Computed values

* YSc2GaN4 (space group Pm), Ti substituting for Sc (site 2 of 2), 1 in 8: r²SCAN lattice constant a 4.785 angstrom, lattice parameter b 3.574 angstrom, unit-cell parameter c 6.417 angstrom, ⟨d$_{NN}$⟩ (dopant site, 4-fold coordination) 1.978 angstrom, change in average atomic volume -1.642 %
* ordered In$_{0.4}$Ga$_{0.6}$P$_{0.4}$As$_{0.6}$ (space group No. 8), Zn dopant on an In site (ZnIn) (next to 3 As and 1 P), substitution level 1/6: r²SCAN calculated widest DOS gap near the Fermi level E$_F$ 0.557 eV, calculated energy gap between occupied and unoccupied states 0.000 eV